Relaxed structures from a DFT study of these cases:
- HfCl4 adsorbed on bare tetragonal W2N(001), of the β-Mo2N type
- the reaction HfCl4 → HfCl3* + Cl* on bare tetragonal W2N(001), of the β-Mo2N type

They can include metastable forms and reference structures, such as a clean host or a free molecule. Learned potentials proposed many of the starting structures, and made any amorphous part.

A slab (Cl4HfN32W64), relaxed in r2SCAN+rVV10 with the first 48 atoms held:
101
Lattice="12.1025 0 0 0 12.1025 0 0 0 25" pbc="T T F"
W 3.026 0 6
W 9.077 0 6
W 0 3.026 6
W 6.051 3.026 6
W 3.026 6.051 6
W 9.077 6.051 6
W 0 9.077 6
W 6.051 9.077 6
N 4.538 1.513 6.143
N 10.59 1.513 6.143
N 1.513 4.538 6.143
N 7.564 4.538 6.143
N 4.538 7.564 6.143
N 10.59 7.564 6.143
N 1.513 10.59 6.143
N 7.564 10.59 6.143
W 0 0 6.286
W 6.051 0 6.286
W 3.026 3.026 6.286
W 9.077 3.026 6.286
W 0 6.051 6.286
W 6.051 6.051 6.286
W 3.026 9.077 6.286
W 9.077 9.077 6.286
W 1.513 1.513 7.96
W 7.564 1.513 7.96
W 4.538 4.538 7.96
W 10.59 4.538 7.96
W 1.513 7.564 7.96
W 7.564 7.564 7.96
W 4.538 10.59 7.96
W 10.59 10.59 7.96
N 3.026 0 8.103
N 9.077 0 8.103
N 0 3.026 8.103
N 6.051 3.026 8.103
N 3.026 6.051 8.103
N 9.077 6.051 8.103
N 0 9.077 8.103
N 6.051 9.077 8.103
W 4.538 1.513 8.246
W 10.59 1.513 8.246
W 1.513 4.538 8.246
W 7.564 4.538 8.246
W 4.538 7.564 8.246
W 10.59 7.564 8.246
W 1.513 10.59 8.246
W 7.564 10.59 8.246
N 7.567 1.514 10.049
N 10.586 10.586 10.049
W 6.083 0.019 10.122
N 1.495 1.504 10.07
W 3.015 3.028 10.138
W 9.063 2.997 10.107
N 4.537 4.543 10.078
N 10.582 4.52 10.068
W -0.001 6.039 10.142
W 6.054 6.064 10.142
N 1.516 7.56 10.079
N 7.572 7.581 10.067
W 3.036 9.077 10.139
W 9.09 9.102 10.102
N 4.556 10.598 10.069
W 12.07 12.082 10.127
W 3.027 0.001 10.322
W 6.033 3.036 10.346
W 0.029 3.054 10.339
W 3.024 6.049 10.349
W 9.078 6.051 10.32
W 6.023 9.048 10.34
W 0.018 9.067 10.345
W 9.078 0 10.352
W 4.512 1.499 11.956
W 10.588 1.529 12.049
W 1.512 4.535 11.972
W 7.585 4.553 11.951
W 10.568 7.55 11.952
W 4.539 7.566 11.97
W 1.543 10.602 11.956
W 7.568 10.576 12.047
W 7.582 1.463 12.138
W 1.592 1.551 12.071
W 4.551 4.524 12.08
W 10.636 4.635 12.071
W 7.518 7.467 12.071
W 1.5 7.578 12.08
W 4.46 10.551 12.071
W 10.58 10.647 12.139
N 9.073 3.111 12.229
N 9.083 8.995 12.222
N 0.101 0.002 12.258
N 5.956 -0.001 12.252
N 3.04 3.064 12.392
N 6.011 6.026 12.396
N 0.042 6.075 12.395
N 3.013 9.037 12.392
Hf 9.078 0.001 14.132
Cl 7.342 1.727 14.628
Cl 10.796 1.74 14.553
Cl 7.36 10.364 14.551
Cl 10.814 10.376 14.628

A slab (Cl4HfN32W64), relaxed in r2SCAN+rVV10 with the first 48 atoms held:
101
Lattice="12.1025 0 0 0 12.1025 0 0 0 25" pbc="T T F"
W 3.026 0 6
W 9.077 0 6
W 0 3.026 6
W 6.051 3.026 6
W 3.026 6.051 6
W 9.077 6.051 6
W 0 9.077 6
W 6.051 9.077 6
N 4.538 1.513 6.143
N 10.59 1.513 6.143
N 1.513 4.538 6.143
N 7.564 4.538 6.143
N 4.538 7.564 6.143
N 10.59 7.564 6.143
N 1.513 10.59 6.143
N 7.564 10.59 6.143
W 0 0 6.286
W 6.051 0 6.286
W 3.026 3.026 6.286
W 9.077 3.026 6.286
W 0 6.051 6.286
W 6.051 6.051 6.286
W 3.026 9.077 6.286
W 9.077 9.077 6.286
W 1.513 1.513 7.96
W 7.564 1.513 7.96
W 4.538 4.538 7.96
W 10.59 4.538 7.96
W 1.513 7.564 7.96
W 7.564 7.564 7.96
W 4.538 10.59 7.96
W 10.59 10.59 7.96
N 3.026 0 8.103
N 9.077 0 8.103
N 0 3.026 8.103
N 6.051 3.026 8.103
N 3.026 6.051 8.103
N 9.077 6.051 8.103
N 0 9.077 8.103
N 6.051 9.077 8.103
W 4.538 1.513 8.246
W 10.59 1.513 8.246
W 1.513 4.538 8.246
W 7.564 4.538 8.246
W 4.538 7.564 8.246
W 10.59 7.564 8.246
W 1.513 10.59 8.246
W 7.564 10.59 8.246
N 1.504 1.512 10.078
N 7.555 1.498 10.074
W 3.018 3.029 10.131
W 9.085 3.021 10.132
N 10.598 4.54 10.077
N 4.548 4.554 10.074
W 0.015 6.056 10.145
N 1.529 7.568 10.063
N 7.577 7.579 10.06
W 3.038 9.073 10.059
W 9.064 9.08 10.06
N 4.525 10.575 10.06
N 10.573 10.586 10.064
W 12.087 12.098 10.145
W 6.075 6.086 10.15
W 6.027 12.069 10.15
W 3.031 0.03 10.344
W 9.105 0.028 10.338
W 0 3.026 10.35
W 6.049 3.025 10.321
W 2.996 6.021 10.338
W 9.071 6.022 10.343
W 0 9.077 10.32
W 6.051 9.077 10.355
W 10.58 7.596 11.941
W 1.522 10.557 11.94
W 10.582 1.515 11.971
W 4.534 1.567 11.957
W 1.52 4.535 11.971
W 7.568 4.484 11.956
W 4.49 7.599 12.045
W 7.612 10.554 12.045
W 1.53 1.499 12.079
W 7.588 1.563 12.072
W 4.512 4.489 12.071
W 10.571 4.552 12.078
W 1.385 7.497 12.071
W 7.443 7.507 12.14
W 4.659 10.648 12.14
W 10.717 10.657 12.071
N 2.956 9.087 12.169
N 9.145 9.066 12.171
N 6.068 0.127 12.303
N 6.035 5.923 12.302
N 0.044 0.048 12.401
N 2.988 3.029 12.386
N 9.114 3.022 12.387
N 12.058 6.002 12.401
Hf 6.051 9.077 14.128
Cl 4.269 7.401 14.548
Cl 7.832 10.753 14.548
Cl 7.76 7.322 14.624
Cl 4.341 10.832 14.624

A slab (Cl4HfN32W64), relaxed in r2SCAN+rVV10 with the first 48 atoms held:
101
Lattice="12.1025 0 0 0 12.1025 0 0 0 25" pbc="T T F"
W 3.026 0 6
W 9.077 0 6
W 0 3.026 6
W 6.051 3.026 6
W 3.026 6.051 6
W 9.077 6.051 6
W 0 9.077 6
W 6.051 9.077 6
N 4.538 1.513 6.143
N 10.59 1.513 6.143
N 1.513 4.538 6.143
N 7.564 4.538 6.143
N 4.538 7.564 6.143
N 10.59 7.564 6.143
N 1.513 10.59 6.143
N 7.564 10.59 6.143
W 0 0 6.286
W 6.051 0 6.286
W 3.026 3.026 6.286
W 9.077 3.026 6.286
W 0 6.051 6.286
W 6.051 6.051 6.286
W 3.026 9.077 6.286
W 9.077 9.077 6.286
W 1.513 1.513 7.96
W 7.564 1.513 7.96
W 4.538 4.538 7.96
W 10.59 4.538 7.96
W 1.513 7.564 7.96
W 7.564 7.564 7.96
W 4.538 10.59 7.96
W 10.59 10.59 7.96
N 3.026 0 8.103
N 9.077 0 8.103
N 0 3.026 8.103
N 6.051 3.026 8.103
N 3.026 6.051 8.103
N 9.077 6.051 8.103
N 0 9.077 8.103
N 6.051 9.077 8.103
W 4.538 1.513 8.246
W 10.59 1.513 8.246
W 1.513 4.538 8.246
W 7.564 4.538 8.246
W 4.538 7.564 8.246
W 10.59 7.564 8.246
W 1.513 10.59 8.246
W 7.564 10.59 8.246
W 2.994 3.056 9.94
W 6.08 12.074 9.941
N 1.519 1.529 10.062
N 7.557 1.497 10.062
N 4.521 4.532 10.063
N 10.584 4.528 10.088
W 12.097 6.057 10.137
N 1.523 7.57 10.089
N 7.554 7.559 10.089
W 9.085 9.069 10.137
N 4.554 10.597 10.062
N 10.595 10.6 10.089
W 0.011 0.023 10.179
W 9.065 3.002 10.179
W 6.028 6.04 10.179
W 3.048 9.088 10.179
W 6.159 3.134 10.322
W 9.083 6.058 10.343
W 12.096 9.071 10.343
W 2.917 11.994 10.323
W 9.096 0.044 10.355
W 12.087 2.987 10.356
W 3.065 6.067 10.356
W 6.007 9.057 10.355
W 4.538 1.513 11.783
W 1.526 4.524 11.914
W 7.552 10.601 11.91
W 10.589 1.513 12.008
N 2.991 3.06 12.029
W 7.615 4.588 11.996
W 4.538 7.564 12.008
W 10.589 7.565 11.964
W 1.462 10.54 11.997
N 6.087 12.067 12.028
W 1.51 1.392 12.132
W 7.567 1.633 12.131
W 4.659 4.542 12.132
W 10.639 4.559 12.087
W 1.493 7.514 12.087
W 7.58 7.614 12.087
W 4.418 10.586 12.132
W 10.538 10.574 12.087
N 9.127 3.08 12.393
N 6.104 6.102 12.393
N 12.094 6.06 12.384
N 2.971 9.026 12.393
N 9.085 9.068 12.383
N 12.051 12.05 12.392
Hf 4.541 1.511 14.353
Cl 2.017 1.49 14.636
Cl 7.063 1.533 14.636
Cl 4.562 4.034 14.636
Cl 4.517 11.091 14.635

A slab (Cl4HfN32W64), relaxed in r2SCAN+rVV10 with the first 48 atoms held:
101
Lattice="12.1025 0 0 0 12.1025 0 0 0 25" pbc="T T F"
W 3.026 0 6
W 9.077 0 6
W 0 3.026 6
W 6.051 3.026 6
W 3.026 6.051 6
W 9.077 6.051 6
W 0 9.077 6
W 6.051 9.077 6
N 4.538 1.513 6.143
N 10.59 1.513 6.143
N 1.513 4.538 6.143
N 7.564 4.538 6.143
N 4.538 7.564 6.143
N 10.59 7.564 6.143
N 1.513 10.59 6.143
N 7.564 10.59 6.143
W 0 0 6.286
W 6.051 0 6.286
W 3.026 3.026 6.286
W 9.077 3.026 6.286
W 0 6.051 6.286
W 6.051 6.051 6.286
W 3.026 9.077 6.286
W 9.077 9.077 6.286
W 1.513 1.513 7.96
W 7.564 1.513 7.96
W 4.538 4.538 7.96
W 10.59 4.538 7.96
W 1.513 7.564 7.96
W 7.564 7.564 7.96
W 4.538 10.59 7.96
W 10.59 10.59 7.96
N 3.026 0 8.103
N 9.077 0 8.103
N 0 3.026 8.103
N 6.051 3.026 8.103
N 3.026 6.051 8.103
N 9.077 6.051 8.103
N 0 9.077 8.103
N 6.051 9.077 8.103
W 4.538 1.513 8.246
W 10.59 1.513 8.246
W 1.513 4.538 8.246
W 7.564 4.538 8.246
W 4.538 7.564 8.246
W 10.59 7.564 8.246
W 1.513 10.59 8.246
W 7.564 10.59 8.246
W 6.039 0.003 10.061
N 1.499 1.498 10.06
N 7.548 1.509 10.064
W 9.062 3.021 10.144
N 4.529 4.524 10.074
N 10.581 4.537 10.077
W 6.059 6.047 10.131
W 12.094 6.055 10.131
N 1.522 7.579 10.074
N 7.572 7.566 10.077
W 3.049 9.111 10.15
W 9.092 9.082 10.144
N 4.552 10.605 10.06
N 10.605 10.593 10.064
W 0.012 12.099 10.059
W 3.002 2.991 10.151
W 9.076 0 10.32
W 0.006 3.056 10.343
W 6.079 3.053 10.338
W 3.025 6.051 10.321
W 9.077 6.051 10.349
W 6.046 9.048 10.343
W 12.074 9.048 10.338
W 3.026 0 10.354
W 10.6 1.481 11.94
W 7.555 10.622 11.941
W 4.587 1.477 12.046
W 7.557 4.541 11.97
W 1.509 4.594 11.957
W 4.543 7.509 11.956
W 10.597 7.562 11.971
W 1.465 10.626 12.045
W 1.634 1.572 12.14
W 7.692 1.58 12.071
W 10.608 4.525 12.078
W 4.563 4.588 12.072
W 1.487 7.516 12.071
W 7.545 7.577 12.078
W 4.418 10.533 12.14
W 10.461 10.522 12.071
N 12.033 0.01 12.169
N 6.12 12.092 12.171
N 3.042 3.154 12.303
N 3.01 8.949 12.301
N 9.121 3.075 12.4
N 6.088 6.047 12.387
N 12.066 6.055 12.387
N 9.032 9.027 12.4
Hf 3.025 0 14.127
Cl 4.806 1.677 14.548
Cl 1.244 10.427 14.547
Cl 1.314 1.754 14.623
Cl 4.736 10.349 14.623

A slab (Cl4HfN32W64, net moment 0.3 μB), relaxed in r2SCAN+rVV10 with the first 48 atoms held:
101
Lattice="12.1025 0 0 0 12.1025 0 0 0 25" pbc="T T F"
W 3.026 0 6
W 9.077 0 6
W 0 3.026 6
W 6.051 3.026 6
W 3.026 6.051 6
W 9.077 6.051 6
W 0 9.077 6
W 6.051 9.077 6
N 4.538 1.513 6.143
N 10.59 1.513 6.143
N 1.513 4.538 6.143
N 7.564 4.538 6.143
N 4.538 7.564 6.143
N 10.59 7.564 6.143
N 1.513 10.59 6.143
N 7.564 10.59 6.143
W 0 0 6.286
W 6.051 0 6.286
W 3.026 3.026 6.286
W 9.077 3.026 6.286
W 0 6.051 6.286
W 6.051 6.051 6.286
W 3.026 9.077 6.286
W 9.077 9.077 6.286
W 1.513 1.513 7.96
W 7.564 1.513 7.96
W 4.538 4.538 7.96
W 10.59 4.538 7.96
W 1.513 7.564 7.96
W 7.564 7.564 7.96
W 4.538 10.59 7.96
W 10.59 10.59 7.96
N 3.026 0 8.103
N 9.077 0 8.103
N 0 3.026 8.103
N 6.051 3.026 8.103
N 3.026 6.051 8.103
N 9.077 6.051 8.103
N 0 9.077 8.103
N 6.051 9.077 8.103
W 4.538 1.513 8.246
W 10.59 1.513 8.246
W 1.513 4.538 8.246
W 7.564 4.538 8.246
W 4.538 7.564 8.246
W 10.59 7.564 8.246
W 1.513 10.59 8.246
W 7.564 10.59 8.246
W 9.087 9.083 9.943
N 7.581 1.518 10.047
W 6.061 0.03 10.111
N 1.495 1.499 10.077
W 3.017 3.031 10.128
W 9.075 3.007 10.1
N 4.543 4.548 10.081
N 10.589 4.53 10.056
W 12.1 6.058 10.149
N 1.52 7.559 10.08
N 7.577 7.585 10.083
W 3.034 9.071 10.139
N 4.549 10.601 10.069
N 10.579 10.567 10.067
W 6.057 6.083 10.167
W 12.069 12.076 10.168
W 6.027 3.024 10.335
W 0.025 3.051 10.334
W 9.089 6.056 10.326
W 6.01 9.018 10.334
W 3.019 12.097 10.325
W 9.062 12.089 10.349
W 3.034 6.05 10.353
W 0.035 9.078 10.356
W 7.577 4.508 11.928
W 4.49 1.51 11.957
W 1.517 4.522 11.971
W 4.545 7.575 11.995
W 10.481 7.557 11.96
N 9.056 9.08 12.019
W 1.582 10.575 11.969
W 7.639 10.601 12.01
W 7.506 1.423 12.124
W 1.563 1.53 12.075
W 10.547 1.555 12.065
W 4.551 4.504 12.08
W 10.678 4.597 12.051
W 7.508 7.416 12.124
W 1.502 7.554 12.084
W 4.515 10.544 12.071
W 10.671 10.722 12.134
N 9.059 3.109 12.235
N 0.146 0.022 12.336
N 5.94 12.088 12.262
N 3.023 3.052 12.387
N 5.989 5.984 12.419
N 0.035 6.071 12.384
N 3.029 9.029 12.393
Cl 9.034 7.1 14.108
Hf 9.042 12.062 14.061
Cl 10.725 1.755 14.554
Cl 10.693 10.33 14.624
Cl 7.253 1.554 14.654
